{"compound": "aqueous cleavage of the Si-Si bond of SiH-Si under the dimer of a nine-atom cage cut from Si(100) and capped with H (a cluster model of silicon) by water", "system": "3 further explicit waters, in pure water, direct path with no adduct", "method": "PBE0-D3(BJ)/SMD//B3LYP-D4", "remark": "this method missed its lab check", "ΔG of the reactant complex vs. separated reactants (25 °C) [kJ mol⁻¹]": 22.2, "Gibbs energy of the first transition state relative to the separated reactants (Si-O forms, Si-Si breaks and 2 H transfers, 25 °C) [kJ/mol]": 127.3, "ΔG(INT) relative to isolated reactants (bond cleaved, new group on central atom, T = 25 °C) [kJ mol⁻¹]": 104.7, "ΔG(TS2, 2 H transfers) vs. separated reactants at 25 °C [kJ mol⁻¹]": 101.4, "Gibbs energy ΔG of the post-reactive complex relative to the reactants at infinite separation (25 °C) [kJ mol⁻¹]": -16.5}
{"compound": "aqueous cleavage of the Ge-Ge bond of GeH2(GeH3)-GeH3 (a cluster model of germanium) by HF with acetic acid", "system": "3 further explicit waters, etchant at 1 mol/L, its parts already together, direct path with no adduct", "method": "LC-ωPBE-D3(BJ)/SMD//B3LYP-D4", "remark": "this method missed its lab check", "ΔG of the reactant complex vs. separated reactants (25 °C) [kJ mol⁻¹]": 24.6, "G(TS) − G(separated reactants) at 25 °C for forming Ge-F, breaking Ge-Ge and transferring 2 H [kJ mol⁻¹]": 165.7, "Gibbs energy ΔG of the post-reactive complex relative to the reactants at infinite separation (25 °C) [kJ mol⁻¹]": 36.9}
{"compound": "the aqueous oxidation of the Ge-Si bond of Ge(SiH3)3-SiH3 (a cluster model of SiGe) by H2O2", "system": "3 further explicit waters, etchant at 1 mol/L, one-step oxidation", "method": "r2SCAN-D4/SMD//B3LYP-D4", "remark": "this method missed its lab check", "ΔG of the reactant complex vs. separated reactants (25 °C) [kJ mol⁻¹]": 28.3, "Gibbs energy of the transition state relative to the separated reactants (Ge-O forms, Si-O forms, Ge-Si breaks, O-O breaks and 3 H transfers, 25 °C) [kJ/mol]": 94.2, "Gibbs energy ΔG of the post-reactive complex relative to the reactants at infinite separation (25 °C) [kJ mol⁻¹]": -370.2}
{"compound": "aqueous cleavage of the B-O bond of [B(OH)2F-OSiH3]⁻ (a cluster model of borosilicate glass) by water", "system": "3 further explicit waters, in pure water, dissociative path", "method": "r2SCAN-D4/SMD//B3LYP-D4", "remark": "this method missed its lab check", "ΔG of the reactant complex vs. separated reactants (25 °C) [kJ mol⁻¹]": 2.3, "Gibbs energy of the first transition state relative to the separated reactants (B-O breaks, 25 °C) [kJ/mol]": 49.5, "G(intermediate) − G(separated reactants) at 25 °C (bond cleaved, no new bond in its place) [kJ mol⁻¹]": 24.2, "relative free energy of TS2 at 25 °C (B-O bond formation, separated reactants taken as zero) [kJ mol⁻¹]": 45.7, "Gibbs energy ΔG of the post-reactive complex relative to the reactants at infinite separation (25 °C) [kJ mol⁻¹]": 13.2}
{"compound": "Si–O bond cleavage in Si(OH)3-OAl(OH)2(H2O) (aluminum silicate cluster model) by H3PO4 in aqueous solution", "system": "3 further explicit waters, etchant at 1 mol/L, associative path", "method": "LC-ωPBE-D3(BJ)/SMD//B3LYP-D4", "remark": "this method missed its lab check; includes the metal's uptake of water; the metal may hold too few waters; forms with a further bridge, which can be much lower, were left out", "ΔG of the reactant complex vs. separated reactants (25 °C) [kJ mol⁻¹]": -11.5, "Gibbs free energy of the first transition state (Si-O bond formation and 2 H transfers) relative to the separated reactants at 25 °C [kJ mol⁻¹]": 38.2, "G(first intermediate, adduct) − G(separated reactants) at 25 °C [kJ mol⁻¹]": 23.3, "free energy of the hydrogen-transfer transition state TS2 with respect to the isolated reactants at 25 °C [kJ mol⁻¹]": 36.7, "ΔG of the second intermediate vs. separated reactants (adduct, 25 °C) [kJ mol⁻¹]": 30.0, "Gibbs free energy of the third transition state (Si–O cleavage with 2 H transfers) relative to the separated reactants at 25 °C [kJ mol⁻¹]": 40.7}
{"compound": "the aqueous cleavage of the Si-O bond of SiF3-OSi(OH)2F (a cluster model of SiO2) by H3PO4", "system": "3 further explicit waters, etchant at 1 mol/L, associative path", "method": "ωB97M-V/C-PCM//B3LYP-D4", "remark": "this method missed its lab check", "ΔG of the reactant complex vs. separated reactants (25 °C) [kJ mol⁻¹]": 11.1, "free energy of the Si–O bond-forming transition state TS1 relative to the isolated reactants at 25 °C [kJ mol⁻¹]": 20.1, "G(first intermediate, adduct) − G(separated reactants) at 25 °C [kJ mol⁻¹]": 0.0, "relative free energy of TS2 at 25 °C (Si-O bond formation, separated reactants taken as zero) [kJ mol⁻¹]": 32.2, "ΔG of the second intermediate vs. separated reactants (adduct, 25 °C) [kJ mol⁻¹]": 11.2, "Gibbs free energy change for forming the third intermediate (adduct) from the isolated reactants at 25 °C [kJ mol⁻¹]": 35.0}
{"compound": "Si-N bond breaking by HF(aq) together with H3O⁺(aq) in a cluster model of polysilazane or H-rich silicon nitride (SiH(NH2)2-NHSiH3)", "system": "3 further explicit waters, etchant at 1 mol/L, its parts already together, associative path", "method": "ωB97M-V/SMD//B3LYP-D4", "remark": "this method missed its lab check", "ΔG of the reactant complex vs. separated reactants (25 °C) [kJ mol⁻¹]": -26.3, "Gibbs free energy of the first transition state (Si-F bond formation and 4 H transfers) relative to the separated reactants at 25 °C [kJ mol⁻¹]": -19.7, "G(first intermediate, adduct) − G(separated reactants) at 25 °C [kJ mol⁻¹]": -107.4, "relative free energy of TS2 at 25 °C (Si-O bond formation, separated reactants taken as zero) [kJ mol⁻¹]": -91.9, "ΔG of the second intermediate vs. separated reactants (adduct, 25 °C) [kJ mol⁻¹]": -103.4, "ΔG(separated reactants → TS3) at 25 °C with 3 H transfers in TS3 [kJ mol⁻¹]": -81.3}
{"compound": "aqueous Al(OH)2(H2O)-OAl(OH)2(H2O) + H3PO4 reaction (Al–O cleavage, Al2O3 cluster model)", "system": "3 further explicit waters, etchant at 1 mol/L, a path on which the metal first binds the new group", "method": "ωB97M-V/C-PCM//B3LYP-D4", "remark": "this method missed its lab check; includes the metal's uptake of water; the metal may hold too few waters; forms with a further bridge, which can be much lower, were left out", "ΔG of the reactant complex vs. separated reactants (25 °C) [kJ mol⁻¹]": -11.4, "free energy of the Al–O bond-forming transition state TS1 relative to the isolated reactants at 25 °C [kJ mol⁻¹]": 6.4, "ΔG(separated reactants → intermediate) at 25 °C, with the bond still intact and a new ligand other than water on the metal [kJ mol⁻¹]": -73.9, "Gibbs energy at 25 °C of the second transition state, where the aluminum–oxygen bond breaks, referenced to infinitely separated reactants [kJ mol⁻¹]": -7.4, "Gibbs energy ΔG of the post-reactive complex relative to the reactants at infinite separation (25 °C) [kJ mol⁻¹]": -38.5}
{"compound": "the aqueous cleavage of the Si-N bond of SiH3-NHSiH3 (a cluster model of hydrogen-rich nitride or polysilazane) by H3PO4", "system": "3 further explicit waters, etchant at 1 mol/L, direct path with no adduct", "method": "LC-ωPBE-D3(BJ)/SMD//B3LYP-D4", "remark": "this method missed its lab check", "ΔG of the reactant complex vs. separated reactants (25 °C) [kJ mol⁻¹]": 30.2, "transition-state free energy relative to infinitely separated reactants at 25 °C (Si–O bond forms as Si–N bond breaks) [kJ mol⁻¹]": 53.5, "Gibbs energy ΔG of the post-reactive complex relative to the reactants at infinite separation (25 °C) [kJ mol⁻¹]": -28.5}
{"compound": "aqueous cleavage of the Si-O bond of Si(OSi(OH)3)2(OH)-OSi(OH)3 (a cluster model of SiO2) by HF with H3O⁺", "system": "3 further explicit waters, etchant at 1 mol/L, its parts already together, associative path", "method": "PBE0-D3(BJ)/SMD//B3LYP-D4", "remark": "this method missed its lab check", "ΔG of the reactant complex vs. separated reactants (25 °C) [kJ mol⁻¹]": 18.0, "ΔG_TS1 referenced to the separate reactants (Si–F bond making and H transfer, T = 25 °C) [kJ mol⁻¹]": 66.5, "G_rel of the intermediate (adduct, 25 °C, separated reactants as reference) [kJ mol⁻¹]": 54.2, "G_rel of transition state 2 (H transfer and Si–O bond rupture, 25 °C, zero at the isolated reactants) [kJ mol⁻¹]": 60.3, "Gibbs energy ΔG of the post-reactive complex relative to the reactants at infinite separation (25 °C) [kJ mol⁻¹]": 11.2}
{"compound": "aqueous-phase hydrolysis of the Sn-O linkage by H3O⁺ in the Sn(OH)3-OSn(OH)3 cluster representing SnO2", "system": "4 further explicit waters, etchant at 1 mol/L, hydrolysis", "method": "r2SCAN-D4/SMD//B3LYP-D4", "remark": "this method missed its lab check; includes the metal's uptake of water; the metal may hold too few waters; forms with a further bridge, which can be much lower, were left out", "ΔG of the reactant complex vs. separated reactants (25 °C) [kJ mol⁻¹]": -91.6, "Gibbs free energy of activation for Sn–O bond cleavage at 25 °C relative to the separated reactants [kJ mol⁻¹]": -46.8, "Gibbs energy ΔG of the post-reactive complex relative to the reactants at infinite separation (25 °C) [kJ mol⁻¹]": -79.1}
{"compound": "hydrolytic cleavage of the Si-Si bond of SiH2(OH)-Si(SiH3)3 in liquid water (cluster model for Si)", "system": "3 further explicit waters, in pure water, direct path with no adduct", "method": "ωB97M-V/SMD//B3LYP-D4", "remark": "this method missed its lab check", "ΔG of the reactant complex vs. separated reactants (25 °C) [kJ mol⁻¹]": 13.8, "G_rel of TS1 (Si-O formation, Si-Si scission, H transfer, T = 25 °C, isolated reactants as zero) [kJ mol⁻¹]": 71.5, "ΔG(INT) relative to isolated reactants (bond cleaved, new group on central atom, T = 25 °C) [kJ mol⁻¹]": 47.4, "Gibbs energy ΔG of the post-reactive complex relative to the reactants at infinite separation (25 °C) [kJ mol⁻¹]": -73.9}
{"compound": "the aqueous cleavage of the Si-N bond of Si(NH2)3-NHSiF3 (a cluster model of silicon nitride) by HF", "system": "3 further explicit waters, etchant at 1 mol/L, associative path", "method": "ωB97M-V/SMD//B3LYP-D4", "remark": "this method missed its lab check", "ΔG of the reactant complex vs. separated reactants (25 °C) [kJ mol⁻¹]": 8.7, "free energy of the Si–F bond-forming transition state TS1 relative to the isolated reactants at 25 °C [kJ mol⁻¹]": 17.5, "G(first intermediate, adduct) − G(separated reactants) at 25 °C [kJ mol⁻¹]": -55.2, "ΔG of the second intermediate vs. separated reactants (adduct, 25 °C) [kJ mol⁻¹]": -13.1, "G_rel of TS3 (Si–O formation + H transfer, 25 °C, zero at isolated reactants) [kJ mol⁻¹]": 31.7, "Gibbs free energy change for forming the third intermediate (adduct) from the isolated reactants at 25 °C [kJ mol⁻¹]": -62.5}
{"compound": "reaction of Si(OSiH3)2(OCH3)–OSiH3 (model compound for SiO2) with HF and the H3O⁺ ion that cleaves the Si–O linkage in water", "system": "3 further explicit waters, etchant at 1 mol/L, its parts already together, associative path", "method": "PBE0-D3(BJ)/SMD//B3LYP-D4", "remark": "this method missed its lab check", "ΔG of the reactant complex vs. separated reactants (25 °C) [kJ mol⁻¹]": 17.4, "Gibbs free energy of the first transition state (Si-F bond formation and 3 H transfers) relative to the separated reactants at 25 °C [kJ mol⁻¹]": 70.2, "G(first intermediate, adduct) − G(separated reactants) at 25 °C [kJ mol⁻¹]": 34.0, "ΔG(TS2, 2 H transfers) vs. separated reactants at 25 °C [kJ mol⁻¹]": 54.1, "ΔG of the second intermediate vs. separated reactants (adduct, 25 °C) [kJ mol⁻¹]": 48.7, "relative Gibbs energy of TS3 (Si-O scission, 25 °C, separated reactants = 0) [kJ mol⁻¹]": 49.8}
{"compound": "aqueous cleavage of the Si-O bond of Si(OH)2(O⁻)-OSiH3 (a cluster model of SiO2 in an alkali) by H3PO4", "system": "3 further explicit waters, etchant at 1 mol/L, associative path", "method": "LC-ωPBE-D3(BJ)/SMD//B3LYP-D4", "remark": "this method missed its lab check", "ΔG of the reactant complex vs. separated reactants (25 °C) [kJ mol⁻¹]": -63.4, "free energy of the Si–O bond-forming transition state TS1 relative to the isolated reactants at 25 °C [kJ mol⁻¹]": -24.9, "G_rel of the intermediate (adduct, 25 °C, separated reactants as reference) [kJ mol⁻¹]": -26.5, "G_rel of transition state 2 (H transfer and Si–O bond rupture, 25 °C, zero at the isolated reactants) [kJ mol⁻¹]": -0.2, "Gibbs energy ΔG of the post-reactive complex relative to the reactants at infinite separation (25 °C) [kJ mol⁻¹]": -47.1}
{"compound": "HF-induced Si–Si bond scission in the silicon model cluster Si(OH)3–SiH3 in the aqueous phase", "system": "2 further explicit waters, etchant at 1 mol/L, associative path", "method": "ωB97M-V/SMD//B3LYP-D4", "remark": "this method missed its lab check", "ΔG of the reactant complex vs. separated reactants (25 °C) [kJ mol⁻¹]": 20.5, "Gibbs free energy of the first transition state (Si-F bond formation and 2 H transfers) relative to the separated reactants at 25 °C [kJ mol⁻¹]": 56.2, "G_rel of the intermediate (adduct, 25 °C, separated reactants as reference) [kJ mol⁻¹]": 50.9, "ΔG(TS2) vs. separated reactants (Si–Si cleavage, 2 H transfers, 25 °C) [kJ mol⁻¹]": 83.1, "Gibbs energy ΔG of the post-reactive complex relative to the reactants at infinite separation (25 °C) [kJ mol⁻¹]": -120.7}